Calculated properties

We ran HSE06 hybrid DFT on Cs$_{2}$TlAs(010) surface (No. 38) (d$_{slab}$ = 8.4 Å) and found that its surface energy is 0.3 J/m2.
We ran r²SCAN+D3(BJ) on RbNa$_{2}$TaSe$_{4}$(100) surface (No. 121) (d$_{slab}$ = 3.8 Å) and found that its surface energy is 0.3 J/m2.
We ran PET-MAD-S 1.6 (machine-learned potential) on RaSrCdSb$_{2}$(110) surface (No. 36) (d$_{slab}$ = 9.4 Å) and found that its surface energy is 0.7 J/m2.
When fluorite-type TiH$_{2}$(111) surface (d$_{slab}$ = 7.6 Å) is calculated with DFT (PBEsol), the surface energy is 1.5 J/m2.
When YScInN$_{3}$(010) surface (No. 59) (d$_{slab}$ = 11.8 Å) is calculated with SCAN+rVV10 (remark: doubtful: it includes the strain energy of another functional's geometry), the surface energy is 1.2 J/m2.
When Mo$_{2}$PtC(10$\bar{1}$0) surface (No. 164) (d$_{slab}$ = 10.0 Å) is calculated with HSE06 hybrid DFT (remark: doubtful: it includes the strain energy of another functional's geometry), the surface energy is 2.2 J/m2.
We ran r2SCAN meta-GGA on the (010) surface of Ca2CrSbO6 (P21/c) (8.3 Å film) and found that its surface energy is 1.6 J/m2.
We ran SevenNet-l3i5 (machine-learned potential) on the (10-11) surface of MgHfO3 (R-3) (4.4 Å film) and found that its surface energy is 0.8 J/m2.